r²SCAN predicts that a (20-1) slab of B-type yttria (remark: with the H2O split) has an energy of adsorption of H2O of -1.00 eV. r²SCAN gives a (111) slab of CeTi7O16 (Cm, monoclinic) (remark: with the H2O split) an energy of adsorption of H2O of -1.89 eV. r²SCAN+U gives the (301) surface of Ba4Sr2Mg2MnTiMo2O18 (Immm) (remark: with the H2O split) an energy of adsorption of H2O of -2.84 eV. r²SCAN predicts that a (001) slab of Sr2BiScO6 (P2_1/c, monoclinic) (remark: with the H2O split) has an energy of adsorption of H2O of -1.82 eV. r²SCAN gives a (100) slab of ZnScGaTiO6 (P-1, triclinic) an energy of adsorption of H2O of -0.77 eV.